First-principles data

formula; system; functional; R(Ga-O) in the transition-state geometry, new bond [Å]; R(H-O) in the transition-state geometry, new bond [Å]; R(H-C) in the transition-state geometry, new bond [Å]; R(O-H) in the transition-state geometry, shorter of the two bonds broken [Å]; TS bond length of the longer of the two O–H bonds that are cleaved [Å]; R(Ga-C) in the transition-state geometry, bond broken [Å]
hydroxylated (101) surface of α-cristobalite SiO2, 4.9 OH nm⁻², all single silanols; "reaction O-GaEt2* + H2O → O-GaEt(OH)* + C2H6 (co-reactant's ligand exchange; following O-H* + GaEt3 → O-GaEt2* + C2H6; the grafted Ga is bonded to one O and one OH of the surface), periodic surface cell, 1.63 nm²"; r2SCAN+rVV10; 1.95; 1.42; 1.38; 1.05; 1.29; 2.15